DD-PBE0 on HSE06 geometries run on 2H-aluminum nitride, point defect Hf_Al, charge -1, spin 1, about Cs symmetry, nucleus: Al with 4 N at 1.81 to 1.90 Å, 3.24 Å from the atom with the most spin, mean of 2 alike (remark: the ground state is unsure; the sign means little, as η is near 1) finished: aluminum-27 nuclear quadrupole coupling eQV_zz/h = 3.53 MHz
DD-PBE0 on HSE06 geometries run on α-aluminum oxide, F_O-Y_Al, charge 0, spin 1/2, about C1 symmetry, nucleus: Al with 6 O at 1.77 to 2.00 Å, 3.6 Å from the atom with the most spin (remark: this charge is never the stable one) finished: aluminum-27 nuclear quadrupole coupling eQV_zz/h = -7.96 MHz, spin-up minus spin-down electron count in the atom's Voronoi cell = 0.006 electrons